Crystal & System & Functional & Remark & Result \\
\hline
cyclo-C(CH)CCHCHCH adsorbed on the Al/Sc-terminated Al₃Sc(111) surface & - & rev-vdW-DF2 & - & d_min(C–Al), adsorbate C to surface Al 2.04 Å; d_min(C–Sc), adsorbate C to surface Sc 2.25 Å; d_min(H–Sc), adsorbate H to surface Sc 2.22 Å; longest C-C bond length in the adsorbate 1.48 Å \\
parallel bilayer of SnSe2 on HfSe2 in AbC CaB stacking & stacking written from the bottom layer up, anion sites capitalized, lattice mismatch fully accommodated by strain & rev-vdW-DF2 & not checked against measurements; sensitive to the choice of valence shells & total energy relative to the AbC AbC-stacked bilayer 84.47 meV per unit cell; interlayer distance between facing atomic planes 3.662 Å \\
otherwise uncovered germanium (001) surface with 2×1 periodicity & reaction BCl2* → BCl* + Cl* (decomposition of an adsorbed fragment; the group's Cl moves to a surface Ge atom that is two bonds from its site, and its B atom bonds to a surface Ge atom that is two bonds from its site) at the two atoms of one dimer (Ge-BCl2 and Ge-Cl), surface cell area 2.56 nm² & HSE06-D3(BJ)//r2SCAN+rVV10 & not checked against measurements & ΔE_rxn 0.82 eV; reaction energy into the product at the optimal site identified 0.39 eV \\
the gas-phase dissociative ionization e⁻ + TeEtF → TeEt + F⁺ + 2 e⁻ & - & CCSD(T)//ωB97X-D3(BJ) & not checked against measurements & thermodynamic energy threshold E_thr at 0 K 20.93 eV \\